With r2SCAN+rVV10, we obtain for a parallel bilayer of MgBr2 on ZrSe2 in AbC BcA stacking (sites lettered from the bottom, anions in capitals, strained to a common lattice) (remark: not checked against measurements) a total energy referenced to the AbC AbC stacking order of 9.19 meV per unit cell, an interlayer gap Δz between the interfacial atomic planes of 3.296 Å, a potential step (top vacuum minus bottom vacuum) of 73.4 mV, an interlayer shear mode (SM) frequency for rigid layers of 12.5 cm^-1, an interlayer breathing mode frequency in the rigid-layer approximation of 30.4 cm^-1 and an interlayer electron transfer (bottom to top) of -1.81 ×10¹² cm⁻². With PBEsol ΔSCF on r2SCAN+rVV10 geometries, we obtain for a C atom (bonded to H and 2 C, and to Ge of the surface) of intact adsorbed RuCp2 on bare Ge(100) p(2×2) surface with tilted dimers (surface coverage 0.78 nm⁻²) (remark: its lab check passed, but had no case like this; partly dissociated, with a bond stretched by over 18%) a C 1s BE (vs. E_vac of the adsorbate-free surface, one-point calibration to experiment) of 289.06 eV. With optB88-vdW//rev-vdW-DF2, we obtain for *CH2CHCHC → *CHCHCHC + *H over Ir(100) (remark: the same calculation in rev-vdW-DF2 missed its lab check) an Ea from the adsorbed reactant of 0.31 eV. With HSE06 on r2SCAN geometries, we obtain for the O atom (of those within 4 Å) whose 1s level changes most at an O vacancy holding one H (charge -1; with two electrons trapped on metals) in amorphous mixed oxide of indium, gallium and zinc in the atomic proportions 1:4:1 (remark: such values missed their lab check; a learned potential made the glass; some sites may ionize in a larger cell; some sites include a lasting rearrangement of the glass; most sites are probably less stable than at charge +1) an average absolute ¹⁷O quadrupole coupling constant C_Q for 26 sites of 4.66 MHz, a minimum absolute nuclear quadrupole coupling constant C_Q of oxygen-17 among 26 sites of 1.89 MHz, a max abs(C_Q) of ¹⁷O over 26 sites of 7.76 MHz, a SD (1σ) of abs(C_Q) for ¹⁷O over 26 sites of 1.47 MHz, an unsigned ¹⁷O QCC (C_Q), avg. of the 5 O(2 Ga, 1 Zn) sites of 5.14 MHz and a size of the quadrupole coupling C_Q of ¹⁷O, mean over the 4 sites where it's bonded to 3 Ga of 5.72 MHz. With r2SCAN with a full core hole, we obtain for an O atom (neighbours Ga at 1.82 Å (which has 4 O), Ga at 2.08 Å (4 O), In at 2.15 Å (6 O), In at 2.27 Å (6 O); 2.36 Å from the defect) at an O vacancy (charge 0; the missing O was bonded to 1 In and 2 Ga; nearest metals In at 1.5 Å, Ga at 1.8 Å, Ga at 2.5 Å, Ga at 3.0 Å and Ga at 3.6 Å) in amorphous In-Ga-O with In:Ga = 1:1 (remark: such values missed their lab check; a learned potential made the glass) an E_onset(with defect) − E_onset(without defect) for the same atom's O K-edge absorption of -0.53 eV and an O K-edge XANES centroid shift (same atom, with defect minus without) of -0.31 eV. Calculations on interstitial B diffusion in Hf (P6_3/mmc) (along the fastest axis, parallel to the (001) plane, B2H6 and H2 partial pressures of 1 bar each, dilute-solution approximation, compound formation neglected) with RPBE + harmonic transition-state theory on rescaled r2SCAN geometries and vibrations (remark: the same calculation in r2SCAN missed its lab check on diffusivities; beyond the dilute limit, so only a formal value) yield a common logarithm of the permeability coefficient in atoms per metre per second at 100 °C of 8.8, a common logarithm of the permeability coefficient in atoms per metre per second at 400 °C of 17.4 and a common logarithm of the permeability coefficient in atoms per metre per second at 800 °C of 21.6. Calculations on Al(CH3CH(CH2)CH3)2(N(CH3)2) adsorbed on Al-terminated D023-ZrAl3(110) with optB88-vdW//rev-vdW-DF2 (remark: the same calculation in rev-vdW-DF2 missed its lab check on binding energies; some starts fell apart, so it may be short-lived) yield a harmonic Gibbs free energy of adsorption at 10 Pa and 200 °C of -0.60 eV, a harmonic Gibbs free energy of adsorption at 10 Pa and 300 °C of -0.28 eV and a harmonic Gibbs free energy of adsorption at 10 Pa and 400 °C of 0.03 eV. With LAK with a full core hole on r2SCAN geometries, we obtain for an O atom (neighbours Ga at 1.81 Å (which has 4 O), Zn at 1.96 Å (4 O), In at 2.02 Å (5 O)) in amorphous mixed oxide of indium, gallium and zinc in the atomic proportions 1:1:2 (defect-free, melt-quenched sample 8, broadened by 1 eV, energy scale aligned to the experimental peak of ZnO) (remark: not checked against measurements; a learned potential made the glass) a height of the only peak in the O K-edge absorption cross-section of 1.08 Mb.